1. hexagonal La2O3 (P-3m1), Zr on La's site next to interstitial O, charge -1, C3 but nearly C3v symmetry: RPBE at r2SCAN's lattice O-Zr bond distance at the defect site 1.935 Å